Formula; Case; Functional; Remark; Result
CNH* on Co/Si-terminated CoSi2(110); -; optB88-vdW//rev-vdW-DF2; the same calculation in rev-vdW-DF2 missed its lab check; formation energy referenced to gas-phase CH4, NH3 and H2 1.91 eV
N-doped amorphous In-Ga-O (one N_O, In:Ga = 1:2); E_F = E_C, relative to ½N2 and ½O2, O site bonded in the pristine host to Ga at 1.90, 1.90 and 1.97 Å and In at 2.54 Å; r2SCAN; "a learned potential made the glass; not checked against measurements, and a related check on crystals missed; a single hole may be bound too weakly; one site in one model"; formation energy of the defect in the 0 charge state 4.74 eV
interstitial O in amorphous In-Ga-Zn-O with an In:Ga:Zn atomic ratio of 3:2:1; at a site where it rests at charge 0 as a peroxide ion, with O bonded to In at 2.14 Å, In at 2.14 Å, and O bonded to Zn at 1.96 Å, In at 2.24 Å, Zn at 2.30 Å, Fermi level at the conduction band minimum, against ½O2; DD-PBE0; "a learned potential made the glass; not checked against measurements, and a related check on crystals missed; one site in one model"; "formation energy of the defect in the 0 charge state 1.20 eV; formation energy of the defect in the -2 charge state -1.66 eV"
oxygen vacancy in 1:3:2 amorphous In-Ga-Zn oxide (In:Ga:Zn cation ratio); site average, E_F at the conduction-band edge, referenced to ½O2; HISS; "a learned potential made the glass; not checked against measurements"; "formation energy of the defect in the +2 charge state 5.35 eV; formation energy of the defect in the 0 charge state 4.07 eV"
CN/Ru(0001) adsorption system; -; rev-vdW-DF2; this method missed its lab check; formation energy referenced to gas-phase CH4, NH3 and H2 1.68 eV
Hf(NH3)F3* on Hf/N-terminated HfN(100); -; RPBE//rev-vdW-DF2; "the same calculation in rev-vdW-DF2 missed its lab check; the program warned about an electronic state"; ΔE_f [Hf(s), HF(g), NH3(g), H2(g) reference] -6.40 eV
adsorbed H atom on NH-precovered Rh(111), NH precoverage 6.0 × 10¹⁴ cm⁻²; surface cell area 1.01 nm²; rev-vdW-DF2; this method missed its lab check on clean surfaces; "formation energy w.r.t. H2 gas -0.41 eV; change in adsorbate binding energy from the clean surface (positive = weakened, negative = strengthened) 0.11 eV"
H interstitial near the amorphous HfO2/amorphous InGaZn4O7 interface; 3.4 Å from interface 1 in a-InGaZn4O7, bonded to 1 O for q = +1 and to 2 Zn for q = -1, E_F at the VBM of a-InGaZn4O7, relative to H2 molecules; r2SCAN; "one site in one model; not checked against measurements"; "formation energy, charge state +1 -2.01 eV; formation energy, charge state -1 2.86 eV"
CH3CH(CH2)CH3(ads) on Al-terminated CuAl2(001), θ phase; -; optB88-vdW//rev-vdW-DF2; the same calculation in rev-vdW-DF2 missed its lab check; ΔE_form (ref. CH4(g) and H2(g)) 1.87 eV
O vacancy near the interface of an amorphous HfO2 layer on a MoS2 monolayer; 3.1 Å deep in amorphous HfO2 from interface 1, site coordinated to 3 Hf, E_F = 0 measured from the VBM of 1L MoS2, molecular O2 reference; HSE06+D3(BJ); "one site in one model; a lower structure may be missing; not checked against measurements"; formation energy, charge state +2 1.20 eV
substitutional N at the O site in a-InGaZnO with In:Ga:Zn = 5:1:6; E_F at CBM, vs. ½N2 and ½O2, original O-site coordination: 1 Ga (1.84 Å) + 2 In (2.06, 2.16 Å); DD-PBE0; "a learned potential made the glass; not checked against measurements, and a related check on crystals missed; one site in one model"; "formation energy of the defect in the +1 charge state 6.09 eV; formation energy of the defect in the -1 charge state 3.64 eV"
one added water molecule (whole or as two hydroxyls) in amorphous Ga-Zn oxide (Ga:Zn = 1:1); at a site beside a void where it rests at charge 0 as two hydroxyls, with O bonded to Zn at 2.10 Å, Zn at 2.16 Å, Ga at 2.16 Å, and O bonded to Ga at 1.88 Å, Zn at 2.17 Å, Zn at 2.44 Å, Fermi level at the conduction band minimum, against water vapour; HISS; "a learned potential made the glass; not checked against measurements, and a related check on crystals missed; without dispersion; one site in one model"; formation energy of the defect in the 0 charge state -0.95 eV
MoO(HCl)(NH2)Cl3 adsorbed on Mo/N-terminated β-Mo2N(001); -; optB88-vdW//rev-vdW-DF2; "the same calculation in rev-vdW-DF2 missed its lab check; some starts fell apart, so it may be short-lived"; ΔE_f (vs. Mo(s), HCl(g), NH3(g), H2O(g), H2(g)) -5.54 eV
CH3CH2CO adsorbed on Co(0001); -; r2SCAN+rVV10//rev-vdW-DF2; the same calculation in rev-vdW-DF2 missed its lab check; formation energy referenced to gas-phase CH4, H2O and H2 2.62 eV
SiCl(CH3)2 adsorbed on Cu(111); -; r2SCAN+rVV10//rev-vdW-DF2; the same calculation in rev-vdW-DF2 missed its lab check; reaction energy of formation from gaseous CH4, SiH4, HCl and H2 -1.32 eV
CH3NCH adsorbed on Si-terminated NiSi2(111); -; r2SCAN+rVV10//rev-vdW-DF2; the same calculation in rev-vdW-DF2 missed its lab check; formation energy referenced to gas-phase CH4, NH3 and H2 2.67 eV
CHCHC(O)CCHC adsorbed on Mo(110); -; rev-vdW-DF2; this method missed its lab check; formation energy referenced to gas-phase CH4, H2O and H2 4.65 eV
CH2CHCH adsorbed on Ni(111); -; RPBE//rev-vdW-DF2; the same calculation in rev-vdW-DF2 missed its lab check; ΔE_form (ref. CH4(g) and H2(g)) 3.89 eV
AlBrI3 adsorbed on Al-terminated γ-TiAl(110); -; RPBE//rev-vdW-DF2; the same calculation in rev-vdW-DF2 missed its lab check; ΔE_f [Al(s), HBr(g), HI(g), H2(g) reference] -4.12 eV
Cl-doped amorphous In-Zn-O (one Cl_O, In:Zn = 2:1); E_F = E_C, relative to ½Cl2 and ½O2, O site bonded in the pristine host to In at 2.11, 2.14 and 2.16 Å and Zn at 2.39 Å; DD-PBE0; "a learned potential made the glass; not checked against measurements; one site in one model"; formation energy of the defect in the +1 charge state 1.45 eV
+2 charge state of the peroxide created when holes self-trap in amorphous 1:2:1 In-Ga-Zn oxide; on atoms within a few Å of an O site at the top of the valence band, originally bonded to Ga at 1.88 Å, Zn at 1.95 Å, Zn at 2.00 Å, Zn at 2.08 Å, Fermi level at the conduction band minimum, against the perfect film; HSE06; "a learned potential made the glass; not checked against measurements, and a related check on crystals missed; one site in one model"; formation energy of the defect in the +2 charge state 3.34 eV
CH3C(C)CH adsorbed on Al/Co-terminated CoAl(110); -; optB88-vdW//rev-vdW-DF2; the same calculation in rev-vdW-DF2 missed its lab check; ΔE_form (ref. CH4(g) and H2(g)) 4.13 eV
C2/MoSi2(10-11) (hexagonal phase, Si termination); -; rev-vdW-DF2; this method missed its lab check; ΔE_form (ref. CH4(g) and H2(g)) 3.75 eV
Ti(N(CH3)2)2 adsorbed on Si-terminated C49-TiSi2(021) (axes a < c < b); -; rev-vdW-DF2; this method missed its lab check; ΔE_f [Ti(s), CH4(g), NH3(g), H2(g) reference] 0.92 eV
interstitial O in amorphous In-Ga-Zn oxide (In:Ga:Zn = 2:3:1); at a site where it rests at charge 0 as a peroxide ion, with O bonded to Ga at 1.91 Å, In at 2.13 Å, and O bonded to Zn at 2.05 Å, In at 2.25 Å, In at 2.62 Å, Fermi level at the conduction band minimum, against ½O2; HISS; "a learned potential made the glass; not checked against measurements, and a related check on crystals missed; a single hole may be bound too weakly; one site in one model"; formation energy of the defect in the -1 charge state -0.03 eV
CH3CH2CH2CH/W(110) adsorption system; -; RPBE//rev-vdW-DF2; the same calculation in rev-vdW-DF2 missed its lab check; ΔE_form (ref. CH4(g) and H2(g)) 3.07 eV
F on O's site in amorphous InGaZnO4 (cooled at 3 K/ps); at an O site originally bonded to Ga at 1.90 Å, Zn at 1.92 Å, Zn at 2.01 Å, In at 2.30 Å, Fermi level at the conduction band minimum, against ½F2 and ½O2; DD-PBE0; "a learned potential made the glass; not checked against measurements; one site in one model"; formation energy of the defect in the +1 charge state -0.12 eV
interstitial H in amorphous In-Zn oxide (In:Zn = 5:1); mean over sites, Fermi level at the conduction band minimum, against ½H2; r2SCAN; "a learned potential made the glass; not checked against measurements; some of its traps are shallow in r2SCAN, and may ionise in a larger cell"; formation energy of the defect in the -1 charge state 1.17 eV
H_i near the SiO2/GaN interfaces (polar faces of GaN); 2.4 Å into the amorphous SiO2 from interface 2, the N face, (000-1), of GaN against SiO2, bonded to 1 O at charge +1, bonded to 1 Ga at charge -1, Fermi level at the VBM of GaN, against H2 molecules; r2SCAN; "one site in one model; not checked against measurements"; formation energy, charge state +1 -2.06 eV
HfI2 adsorbed on Si-terminated HfSi(210) (axes b < c < a); -; r2SCAN+rVV10//rev-vdW-DF2; the same calculation in rev-vdW-DF2 missed its lab check; formation energy with Hf(s), HI(g) and H2(g) as reference states -4.40 eV
CH2CH2OH/Pt(111) adsorption system; -; optB88-vdW//rev-vdW-DF2; the same calculation in rev-vdW-DF2 missed its lab check; formation energy referenced to gas-phase CH4, H2O and H2 1.29 eV
substitutional N at the O site in a-InGaZnO with In:Ga:Zn = 2:1:1; site bonds in the undoped host: Ga–O 1.84 Å, Zn–O 1.86 Å, In–O 2.14 Å, E_F = E_VBM + E_g, atomic references ½N2 and ½O2; HSE06 (relaxed in HSE06); "a learned potential made the glass; not checked against measurements, and a related check on crystals missed; one site in one model; includes a lasting rearrangement of the glass"; formation energy of the defect in the +1 charge state 4.78 eV